Computed values

Q: What does r2SCAN on HSE06 geometries give for the iron interstitial (Fe_i) in alpha-Al2O3 [R-3c] (charge -1, spin 1/2, about C1 symmetry, nucleus: Al with 6 O at 1.84 to 1.98 Å and 1 Fe at 2.26 Å, 2.26 Å from the atom with the most spin) (remark: this charge is never the stable one; the isotropic part lacks core polarization)?
A: The isotropic ²⁷Al hyperfine coupling a is -24.5 MHz and the axial ²⁷Al hyperfine coupling b (A∥ = a + 2b) is 1.54 MHz.